DFT results

r²SCAN ΔSCF on r²SCAN+rVV10 geometries gives an O atom (bonded to H and C, and to Al of the surface) of intact adsorbed MeOH on bare α-Al2O3(0001) (coverage 0.73 per nm²) a BE(O 1s) relative to E_vac of the surface prior to adsorption (single-line experimental calibration) of 540.32 eV, an O 1s binding energy shift relative to the substrate peak of 4.98 eV, an initial-state contribution to the O 1s core-level shift relative to the substrate peak of 3.69 eV and an O 1s core-level shift from the substrate line (final-state part only) of 1.29 eV.
rev-vdW-DF2 gives the reaction SiFI2(a) → SiI2(a) + F(a) on IrSi(011), Si termination, b < a < c axis convention a TS F···Si distance (bond cleavage) of 2.02 Å, an absolute value of the transition-state imaginary frequency, frozen slab of 167 cm^-1, a net adsorbate charge at the transition state from Bader analysis of -0.04 e and a ZPE(TS) − ZPE(reactant state) of -0.03 eV.
r²SCAN + T-matrix and Boltzmann transport gives germanium at the carbon position in 3C-silicon carbide in F-43m (charge state +2, 2 unpaired electrons, free-carrier scattering neglected, defect concentration 1 × 10²⁰ cm⁻³) (remark: this method missed its lab check on dopants that give free carriers; the defect's scattering is probably a little low; leaves out scattering by the defect's spin or reorientation; may not be converged in the phonon mesh; rough, as its electronic state depends on the k-points) a lattice thermal conductivity at 300 K with defect scattering from force-constant changes only of 252 W m⁻¹ K⁻¹.
r²SCAN-D4//ωB97X-D3(BJ) gives the reaction HfF3(OH)(g) + e⁻ → HfF3⁺(g) + OH(g) + 2e⁻ (remark: not checked against measurements) a thermodynamic energy threshold E_thr at 0 K of 13.70 eV.
r²SCAN+rVV10 gives a free-standing (011) film of 8 cation layers cut from polar orthorhombic (Pca21) ZrO2 (polar axis c, with 1 × (O replaced by 2 F) on each face per 38 Å² cell, faces named by its polarization as cut) (remark: not checked against measurements; the film left that phase as it relaxed, and what it became depends on the search) an effective CN in cation plane 1, counted from the surface toward which the polarization points of 5.6, an effective CN in cation plane 2, counted from the surface toward which the polarization points of 6.9, an effective CN in cation plane 3, counted from the surface toward which the polarization points of 6.2, an effective CN in cation plane 4, counted from the surface toward which the polarization points of 6.2, an effective CN in cation plane 5, counted from the surface toward which the polarization points of 6.1 and an effective CN in cation plane 6, counted from the surface toward which the polarization points of 6.2.
harmonic transition-state theory on rev-vdW-DF2 gives the reaction CHC* + O* → C2* + OH* on the Ru(0001) surface (remark: this method missed its lab check on barriers) a log10 of the forward rate constant in site⁻¹ s⁻¹ at 200 °C and unit coverages of -8.1, a log10 of the forward rate constant in site⁻¹ s⁻¹ at 300 °C and unit coverages of -4.3, a log10 of the forward rate constant in site⁻¹ s⁻¹ at 400 °C and unit coverages of -1.6 and a log10 of the reverse rate constant in s⁻¹ at 300 °C, per site at unit coverages of 5.8.
PBEsol gives Ta solute atom at the [1-10]-axis Σ3 symmetric tilt CSL boundary on the (112) plane of bcc Mo (one impurity atom per 0.73 nm²) (remark: only its sign in r2SCAN was checked against measurements) a Rice-Wang embrittlement energy per solute atom, signed negative for embrittlers and positive for cohesion enhancers, solute at its lowest-energy site on either fracture surface of -0.03 eV.
r²SCAN+rVV10 predicts that the reaction N-[C3H7Cl2Si]* + Hf(NMe2)4 → N-Hf(NMe2)3* + [C3H7Cl2Si]NMe2 (Hf(NMe2)4 = tetrakis(dimethylamido)hafnium) at a full inhibitor layer of trichloro(propyl)silane (bound by Si(nPr)Cl3 + H* → SiC3H7Cl2* + HCl; 2.6 per nm²), less one molecule per cell, on a-Si3N4 slab terminated by NH2 (4.3 nm⁻²) and NH (4.3 nm⁻²) (1.16 nm² supercell) (remark: not checked against measurements; a higher saddle may lie on the way; from a constrained structure, not a true saddle; its edge-sharing tetrahedra may be unusually reactive; one patch of a glass that a learned potential made; the slab has a lower form) has a TS energy relative to separated reactants of 2.08 eV and an activation barrier from the adsorbed state of 2.72 eV.
r²SCAN predicts that arsenic interstitial migration in alpha-quartz germanium dioxide (path: the lowest for long-range travel along one line, charge +3) (remark: a rival form or path lies close; not checked against measurements) has a migration barrier at a hydrostatic volumetric strain of -1.5% of 0.886 eV, a migration barrier at a hydrostatic volumetric strain of +1.5% of 0.935 eV, an E_m at -2% biaxial (001) in-plane strain of 0.840 eV, an E_m at +2% biaxial (001) in-plane strain of 0.953 eV, a migration energy at -1% strain under uniaxial stress along [100], most favorable orientation of 0.875 eV and a migration energy at +1% strain under uniaxial stress along [100], most favorable orientation of 0.912 eV.
r²SCAN predicts that an O atom (neighbours In at 2.09 Å (which has 5 O), In at 2.12 Å (4 O), In at 2.18 Å (6 O), In at 2.53 Å (6 O); 2.87 Å from the defect) at interstitial H (charge -1; as H on metal; nearest metals In at 1.7 Å, Zn at 2.3 Å, Ga at 3.0 Å, In at 3.4 Å and In at 3.4 Å) in a-InGaZnO (In:Ga:Zn = 2:1:1) (remark: such values missed their lab check; a learned potential made the glass; usually not the lowest form at this charge) has a C_Q(¹⁷O) of 3.52 MHz and a quadrupolar asymmetry parameter η_Q of 0.33.
rev-vdW-DF2 gives subsurface P_i in MoSi2(112) (tetragonal, Si termination) (P: 1.2 at./nm², strongest-binding site 2.15–4.3 Å deep) (remark: this method missed its lab check on pure metals; metastable, as a structure with a displaced host atom lies over 1 eV lower) a solution energy of phosphorus with respect to gaseous PH3 less 3/2 H2 (exothermic negative) of 4.65 eV and a relative energy vs. surface P of 5.72 eV.
DLPNO-CCSD(T)/CBS//B3LYP-D4 plus ωB97M-V/SMD solvation with no outer waters gives the reaction [B(OH)4]⁻ + H2O2 ⇌ [B(HO2)(OH)3]⁻ + H2O in aqueous solution (ligand, in any protonation state: peroxide) (remark: not checked against measurements, and ωB97M-V/SMD's mean absolute error on binding constants is 8.1 log units) a log10 equilibrium constant (25 °C) of 3.4.
LDA gives wurtzite GaN doped with 41.7% Lu on the cation sites (0 GPa, Ga28Lu20N48 quasirandom supercell, single configuration, one polar domain) (remark: not checked against measurements) a C11 of 249 GPa, a C12 of 135 GPa, a C13 of 128 GPa, a C33 of 199 GPa and a C44 of 66 GPa.
ωB97M-V/C-PCM//B3LYP-D4 with no outer waters gives the aqueous equilibrium [SiF2(OH)2] + HF ⇌ [SiF3(OH)(H2O)] (remark: not checked against measurements, and ωB97M-V/SMD's mean absolute error on binding constants is 8.1 log units) a log10 equilibrium constant (25 °C) of 0.3.
HISS gives an O-vacancy defect near the Al2O3–4H-SiC(0001) interface (depth 4.3 Å in a-Al2O3 from interface 2 with the C face (000-1) of 4H-SiC, site with 3 Al neighbours) (remark: one site in one model; not converged with the cell's size; a lower structure may be missing; the same calculation in HSE06 missed its lab check) an effective correlation energy U (negative for negative-U behavior), charge state +1 of -0.07 eV.
DD-r²SCAN predicts that a gold substitutional in germanium-I (total spin moment of 0 μB in the -1 charge state and 1 μB in the -2 charge state) (remark: the spin is unsure; such values missed their lab check) has a relaxation energy in charge state -1, from the equilibrium geometry of charge state -2 of 0.07 eV, a S (q = -1, from the q = -2 geometry) of 6.2, an effective mode energy in charge state -1, one-dimensional -1/-2 configuration coordinate of 11 meV, a relaxation energy in charge state -2, from the equilibrium geometry of charge state -1 of 0.08 eV, a S (q = -2, from the q = -1 geometry) of 6.8 and an effective mode energy in charge state -2, one-dimensional -1/-2 configuration coordinate of 11 meV.
DD-PBE0 predicts that an interstitial O2 molecule in amorphous InGaZnO4 (cooled at 270 K/ps) (at a site beside a void where it rests at charge 0 as a triplet O2 molecule, with O bonded to no metal, and O bonded to no metal) (remark: a learned potential made the glass; not checked against measurements, and a related check on crystals missed; one site in one model; includes a lasting rearrangement of the glass) has a correlation energy U including structural relaxation of -0.17 eV.
r²SCAN on r²SCAN+rVV10 geometries gives a surface Al atom (bonded to 6 Ni and 4 Al, and to C of the adsorbate; level with the adsorbate-free surface's top heavy atom) beside reacted ZnMe2 (split into CH3Zn (on Al and Ni) and CH3 (on Al and Ni)) on bare NiAl(110) (coverage 1.08 per nm²) (remark: other products may be lower) a ground-state partial charge on Al from Bader analysis of 1.83 e and a Bader charge of Al with the core hole (hole charge included) of 0.26 e.
DD-r²SCAN predicts that silicon-vacancy-assisted migration of silicon-site carbon in diamond cubic silicon in Fd-3m (path: the lowest for long-range travel, charge 0) (remark: a change of spin could lower the barrier; a rival form or path lies close; the same calculation in r2SCAN missed its lab check) has a lowest principal value of the migration dipole tensor, P_saddle − ⟨P_ground⟩ with the ground state averaged over its orientations (positive when it dilates the lattice) of -5.4 eV, a ΔP_2 (ΔP_1 ≤ ΔP_2 ≤ ΔP_3), principal values of the saddle-point elastic dipole minus the orientation-averaged ground-state dipole, positive = expansive of -3.4 eV and a maximum eigenvalue of the elastic dipole difference P_saddle − ⟨P_gs⟩, with ⟨ ⟩ the average over orientations (positive = expansive) of 14.2 eV.
r²SCAN+rVV10 predicts that the reaction O-H* + HfCl4 → O-HfCl3* + HCl on amorphous Ta2O5 surface with an OH density of 4.7 nm⁻² (1.27 nm² supercell) (remark: this method missed its lab check on barriers; a lower path may exist; one patch of a glass that a learned potential made; the slab has a lower form) has an activation barrier from the adsorbed state of 0.83 eV and a TS energy relative to separated reactants of -1.38 eV.
ωB97M-V//ωB97X-D3(BJ) predicts that the EI fragmentation pathway PbH + e⁻ → Pb⁺ + H + 2e⁻ (gas phase) (remark: not checked against measurements) has a thermodynamic energy threshold E_thr at 0 K of 8.90 eV.
r²SCAN ΔSCF predicts that an O atom (neighbours Zn at 1.81 Å (which has 3 O), Zn at 1.98 Å (4 O), Zn at 2.01 Å (4 O); 3.54 Å from the defect) at interstitial H (charge -1; as H on metal; nearest metals Zn at 1.6 Å, Zn at 1.8 Å, Zn at 2.6 Å, Ga at 2.9 Å and Zn at 3.2 Å) in a-GaZnO (Ga:Zn = 1:5) (remark: not checked against measurements; a learned potential made the glass; usually not the lowest form at this charge; without the cell's charged background, about 0.2 eV higher per unit of positive charge) has a core-electron binding energy shift ΔCEBE of O 1s from the O mean in the defect-free film of -0.32 eV.
r²SCAN+rVV10 predicts that tetragonal ZrO2 in P42/nmc with Ge at 3.12% of the cation sites and uncompensated O vacancies at 3.12% of the O sites (zero pressure, one Zr31GeO62 SQS) has a crystallographic density of 6.025 g/cm³ and an effective polar optical phonon frequency of 221 cm^-1.
transition-state theory on ωB97M(2)//PBE0-D3(BJ) gives the gas-phase reaction Si(OiPr)4 + H2S → Si(OiPr)3(SH) + iPrOH (remark: not checked against measurements; the barrier from the reactants' complex may be much higher) a common logarithm of the pseudo-unimolecular rate constant in s⁻¹ at 200 °C with the co-reactant at 100 Pa of -12.8, a common logarithm of the pseudo-unimolecular rate constant in s⁻¹ at 300 °C with the co-reactant at 100 Pa of -10.2 and a common logarithm of the pseudo-unimolecular rate constant in s⁻¹ at 400 °C with the co-reactant at 100 Pa of -8.4.
TASK on r²SCAN geometries gives ZnO (hexagonal, P63mc) with 6.25% B occupancy on the Zn site (2.6×10²¹ cm⁻³) (periodic charge-neutral doping, pristine r2SCAN lattice constants, SOC not included) (remark: not checked against measurements; the mass is rough, as the band is strongly mixed) a band velocity at the Fermi surface normalized to the undoped band's (corrected for the dopant array's band folding) of 0.82.
LAK on r²SCAN geometries predicts that an O atom (bonded to 3 Ga; 3.29 Å from the defect) at an O vacancy (charge 0; the missing O was bonded to 3 Ga; nearest metals Ga at 1.6 Å, Ga at 1.6 Å, Ga at 2.3 Å, Ga at 3.3 Å and Ga at 3.7 Å) in a-GaZnO (Ga:Zn = 5:1) (remark: such values missed their lab check; a learned potential made the glass) has a C_Q(¹⁷O) of 5.92 MHz.
transition-state theory on optB88-vdW//r²SCAN+rVV10 predicts that the reaction Mo(C6H6)2 → C12H11Mo* + H* (by C-H scission, with the H going to the surface's N) on bare (100) face of TiN (at a gas pressure of 10 Pa, in a 1.16 nm² simulation cell) (remark: r2SCAN+rVV10 missed its lab check on sticking probabilities; with estimated vibrations) has a base-10 logarithm of the unimolecular rate constant from the adsorbed state in s⁻¹ at 250 °C of 2.1.
LAK ΔSCF on r²SCAN geometries gives a Hf atom (bonded to 5 O at 1.95 to 2.41 Å and 1 N at 2.19 Å; 3.2 Å from the defect's centre; 2.3 Å into the monoclinic HfO2(010) from the electrode's outer plane) at an O vacancy (4.2 Å into the monoclinic HfO2(010) from the electrode's outer plane) in a stack of TiN(001)/monoclinic HfO2(010)/TiN(001) capacitor (remark: atoms' shifts narrowly missed their lab check; one small model of the interface; the stack has a lower, rebuilt form; atoms move off their sites; without the defect, a final state screened by an electron from the metal, up to 1 eV under the poorly screened one; a final state screened by an electron from the metal, up to 1 eV under the poorly screened one; the frozen core made Hf's shifts 21% too large in test molecules) a Hf 4f binding energy shift with respect to the same atom without the defect of -0.16 eV.
PBEsol (partly with r²SCAN force constants) + T-matrix and Boltzmann transport gives P on Ga's site in β-Ga2O3 in C2/m (tetrahedral Ga site, charge +2, no free-carrier scattering, 1e20 defects/cm³) (remark: the same calculation in r2SCAN missed its lab check on dopants that give free carriers; the defect's scattering is probably a little low) an avg. phonon-defect relaxation rate 1/τ_def (f = 1.5 THz) of 3.5 ns⁻¹, an avg. phonon-defect relaxation rate 1/τ_def (f = 2 THz) of 16 ns⁻¹, an avg. phonon-defect relaxation rate 1/τ_def (f = 3 THz) of 74 ns⁻¹, an avg. phonon-defect relaxation rate 1/τ_def (f = 4 THz) of 85 ns⁻¹ and an avg. phonon-defect relaxation rate 1/τ_def (f = 6 THz) of 100 ns⁻¹.
ωB97M-V//ωB97X-D3(BJ) predicts that gaseous SiH2(OH) (name: dihydrido(hydroxo)silicon) has a proportion of Si 3p character in the extra electron's orbital in the optimised anion structure of 66 %, a proportion of Si 3s character in the extra electron's orbital in the optimised anion structure of 20 %, a proportion of H 1s character in the extra electron's orbital in the optimised anion structure of 10 % and a √⟨r²⟩ of the excess-electron orbital at the anion's equilibrium structure of 1.7 Å.
PBEsol + harmonic transition-state theory on rescaled r²SCAN geometries and vibrations gives an extra F atom in amorphous Ti37Al27C36 (mean over cells, no tunneling) (remark: not checked against measurements; a cell of the glass isn't fully settled; the glass itself settled at a site, which makes this unsure; a site's energy may be too low, if the glass itself settled; a most stable site has a host atom moved to another place, and a lower one may have been missed; for H in metallic glasses such barriers are mostly above the measured ones; a learned potential made the glass; may be off by several orders of magnitude) a base-10 logarithm of the diffusivity in m²/s at 25 °C of -31.5, a base-10 logarithm of the diffusivity in m²/s at 100 °C of -26.5 and a base-10 logarithm of the diffusivity in m²/s at 400 °C of -17.6.
r²SCAN on r²SCAN+rVV10 geometries gives an unsupported 6-cation-layer HfO2 (110) slab cleaved from the tetragonal P42/nmc phase (1 adsorbed HF per face per 26 Å² surface unit cell, indices based on a 3.6 × 3.6 × 5.2 Å unit cell) (remark: not checked against measurements) a parent-crystal ΔE vs. bulk monoclinic (P21/c) of 147.5 meV per cation.